InGaZnO$_4$ (amorphous, quench rate = 3 K/ps), O atom (bonded to 1 Ga and 2 Zn at 1.79 to 1.97 Å), defect-free, quenched sample 8 by DFT-r2SCAN (remark: such values missed their lab check; a learned potential made the glass) => quadrupole coupling C_Q of ¹⁷O 4.89 MHz, field-gradient asymmetry η 0.30
amorphous In-Ga oxide (In:Ga = 2:1), O atom (bonded to 2 In and 1 Ga; 3.18 Å from the defect) at an O vacancy holding one H (charge +1; as H on metal; the missing O was bonded to 2 In and 1 Ga; nearest metals In at 2.0 Å, In at 2.1 Å, Ga at 2.8 Å, In at 3.1 Å and Ga at 3.2 Å) by DFT-r2SCAN (remark: such values missed their lab check; a learned potential made the glass; includes a lasting rearrangement of the glass) => quadrupole coupling C_Q of ¹⁷O 3.70 MHz, field-gradient asymmetry η 0.36